We ran r²SCAN with HSE06 band edges on a tin dopant on a sulfur site (SnS) in zinc-blende CdS (in the growth that favours it most, with chemical potentials relative to the elements of 0 eV for Sn and -1.61 eV for S) (remark: not checked against measurements) and found that its formation energy in the +2 charge state with the Fermi level at the valence band maximum is 0.33 eV, its formation energy in the +1 charge state with the Fermi level at the valence band maximum is 1.04 eV, its formation energy in the 0 charge state with the Fermi level at the valence band maximum is 2.42 eV, its formation energy in the -1 charge state with the Fermi level at the valence band maximum is 4.36 eV and its formation energy ΔE_f with the Fermi level at the center of the bandgap is 2.10 eV.
When Rh on Ga's site in zinc-blende GaAs (F-43m) (in the growth that favours it most, with chemical potentials relative to the elements of -0.93 eV for Rh and -0.52 eV for Ga) is calculated with r²SCAN with HSE06 band edges (remark: the defect may not keep this charge in a larger cell; not checked against measurements), the formation energy in the -3 charge state with the Fermi level at the valence band maximum is 6.56 eV.
When a substitutional indium impurity (InC) in cubic diamond (C) (in the growth that favours it most, with chemical potentials relative to the elements of 0 eV for In and 0.12 eV for C) is calculated with r²SCAN with HSE06 band edges (remark: not converged with the cell's size; an unsure finite-size correction; not checked against measurements), the formation energy in the +2 charge state with the Fermi level at the valence band maximum is 14.30 eV.
We ran r²SCAN with HSE06 band edges on a chlorine dopant on a nitrogen site (ClN) in Si2ON2 (Cmc2_1, #36) (in the growth that favours it most, with chemical potentials relative to the elements of -1.8 eV for Cl and -2.3 eV for N) (remark: not converged with the cell's size; not checked against measurements) and found that its formation energy in the +2 charge state with the Fermi level at the valence band maximum is -0.59 eV, its formation energy in the +1 charge state with the Fermi level at the valence band maximum is 2.60 eV, its formation energy in the 0 charge state with the Fermi level at the valence band maximum is 4.99 eV, its formation energy in the -1 charge state with the Fermi level at the valence band maximum is 9.09 eV, its formation energy in the -2 charge state with the Fermi level at the valence band maximum is 13.67 eV and its formation energy ΔE_f with the Fermi level at the center of the bandgap is 4.99 eV.